DFT results

HSE run on marcasite-type RuTe2 (Pnnm) finished: theoretical smallest direct band-gap energy E_g,dir = 1.70 eV, theoretical SOC-corrected band gap = 0.97 eV, theoretical minimum vertical band gap in the presence of SOC = 1.62 eV [experiment: RuTe2 (phase not stated): band gap 0.25 eV]
r2SCAN+U run on Sr3Mn2O6 (I4/mmm) finished: theoretical smallest direct band-gap energy E_g,dir = 1.21 eV
HSE run on PrNdCl6 (P-6) (remark: 4f levels left out) finished: theoretical smallest direct band-gap energy E_g,dir = 5.64 eV
r2SCAN+rVV10 run on K2GeTe5 (I4/mcm) finished: theoretical smallest direct band-gap energy E_g,dir = 0.34 eV, theoretical SOC-corrected band gap = 0.31 eV
r²SCAN run on RbAg3Se2 (C2/m) finished: theoretical smallest direct band-gap energy E_g,dir = 0.41 eV
HSE run on SrGe7N10 (Pc) finished: theoretical smallest direct band-gap energy E_g,dir = 3.84 eV, theoretical SOC-corrected band gap = 3.72 eV
r²SCAN run on KAuF5 (P-1) finished: theoretical smallest direct band-gap energy E_g,dir = 2.06 eV, theoretical SOC-corrected band gap = 1.82 eV
HSE run on TiVBr6 (P-31m) finished: theoretical smallest direct band-gap energy E_g,dir = 1.45 eV
HSE run on CsK2ZnH5 (I4/mcm) finished: theoretical smallest direct band-gap energy E_g,dir = 4.00 eV, theoretical SOC-corrected band gap = 3.95 eV
HSE run on KGeICl2 (P2_1/m) finished: theoretical smallest direct band-gap energy E_g,dir = 2.85 eV, theoretical SOC-corrected band gap = 2.72 eV, theoretical minimum vertical band gap in the presence of SOC = 2.75 eV
HSE run on YAsOSe2 (P4/nmm) finished: theoretical smallest direct band-gap energy E_g,dir = 0.27 eV, theoretical SOC-corrected band gap = 0.23 eV, theoretical minimum vertical band gap in the presence of SOC = 0.23 eV
HSE run on Tl3YAc2S6 (C2/m) finished: theoretical smallest direct band-gap energy E_g,dir = 2.72 eV, theoretical SOC-corrected band gap = 2.46 eV, theoretical minimum vertical band gap in the presence of SOC = 2.60 eV
r2SCAN+U run on NaUI4Cl2 (C2) finished: theoretical smallest direct band-gap energy E_g,dir = 1.18 eV, theoretical SOC-corrected band gap = 1.02 eV
HSE run on Cs2MoF7 (C2/c) finished: theoretical smallest direct band-gap energy E_g,dir = 2.35 eV
HSE run on Sr2CoSbO6 (I4/mmm) finished: theoretical smallest direct band-gap energy E_g,dir = 2.92 eV, theoretical SOC-corrected band gap = 2.77 eV
HSE run on Ba3CdNb2O9 (P-3m1) finished: theoretical smallest direct band-gap energy E_g,dir = 4.62 eV, theoretical SOC-corrected band gap = 4.46 eV